Calculated properties

* BeS (space group P42/mnm): BEEF-vdW formation energy per atom -1.1 eV atom⁻¹ [observed: BeS (zincblende, F-43m): formation enthalpy = -56 kcal/mol (298.15 K, solution calorimetry)]
* LiAuF4 (space group I4/mcm): SevenNet-l3i5 (machine-learned potential) formation energy per atom -1.7 eV atom⁻¹
* AgCuLa4Mg6 (space group Fmm2): PBEsol DOS within ~0.4 eV of EF 0.840 states/eV per atom, VRH shear modulus G 19.99 GPa, VRH Young's modulus 51.47 GPa, ω_max(Γ) of the simulation cell 262.1 cm-1, mixing energy relative to Mg3La2Ag and Mg3La2Cu in the Pmm2 structure 1.986 meV atom⁻¹, ν_VRH 0.287
* Ga2Ag2PtPd3 (space group I4mm): r²SCAN+SOC atomic volume 15 Å^3/atom